Computed values

With PBEsol, we obtain for Cs2K2ZnBiP (R3m, #160) an orientationally averaged effective hole mass (harmonic average) of 1.348 m_0, a shear modulus (VRH average) of 6.13 GPa, a Young's modulus (Voigt–Reuss–Hill average) of 15.81 GPa, a maximum zone-centre phonon frequency ω_max of the modelled cell of 385.5 cm^-1, a ΔE_mix vs. R-3m Cs2K2ZnP2 and R-3m Cs2K2ZnBi2 of 11.24 meV per atom and an isotropic Poisson ratio (VRH) of 0.289.
Calculations on Hg7S3SeTe3 (R3m, #160) with Stillinger-Weber (force field) yield a volume of 28.9 Å^3/atom.